According to HSE06 on r2SCAN+rVV10 geometries, the (11-20)-oriented 180° domain wall in AlN with the wurtzite structure ((11-20) armchair IDB, εxx = εyy = -1% with z ∥ c) (remark: not checked against measurements; small changes of the gap are unreliable) has a calculated band gap (of a single domain, on the supercell's k-mesh) of 5.85 eV, a calculated band gap (with the walls, on the supercell's k-mesh) of 5.71 eV, a valence band edge relative to a single domain's of 0.12 eV and a conduction band edge relative to a single domain's of -0.02 eV. At the r2SCAN-D4//ωB97X-D3(BJ) level, the reactant complex of the gas-phase reaction Hf(CH3O)3Cp + Si(OH)(CH3)(OSiH3)2 → Hf(OSi(CH3)(OSiH3)2)(CH3O)2Cp + CH3OH (singlet; second reactant: a molecular model of a silanol beside a methyl; surface modeled: a low-k organosilicate) (remark: not checked against measurements) shows an enthalpy at 298 K relative to the separated reactants of -55.8 kJ/mol.